According to rev-vdW-DF2, MnVN2Br2 (space group P-6m2) has a ΔEf of -0.3 eV/atom.

According to PBE, Hf3TiN4 (hafnium titanium nitride) (space group Pmm2) (ε_[001] = -0.75%, uniaxial) has an average volume per atom of 11 Å3/atom.

According to GLLB-SC, type-VIII clathrate Si (ε_[001] = +2.4%, uniaxial) has a computed minimum direct band gap of 2.164 eV. In the lab, unstrained Si (Fd-3m) shows a smallest direct gap of 3.4 eV (298 K, at Γ).

At the PBEsol level, Mg5Zn2Se7 (magnesium zinc selenide) (space group Immm) shows a ΔEf of -1.0 eV/atom.

According to PBEsol, Ni3GeSi2 (space group Pm) has an average volume per atom of 12 Å3/atom.

At the PBE level, CoNiF4 (cobalt nickel fluoride) (space group Cmmm) (strained +2.4% in shear between [001] and [010]) shows an average nearest-neighbor distance of 2.022 Å, a shortest Co–neighbor distance in the first coordination shell of 2.026 Å and a d_max from Co to its first coordination shell of 2.066 Å.

According to rev-vdW-DF2, SbBN2 (space group Pmmn) has an electronic DOS in a window of about ±0.2 eV centered on the Fermi energy of 0.249 states/eV per atom.

At the rigid-ion Morse (force field) level, BaSrZr2O6 (barium strontium zirconium oxide) (space group Pmm2) (ε_[010] = -1%, uniaxial) (remark: doubtful) shows an average volume per atom of 14 Å3/atom.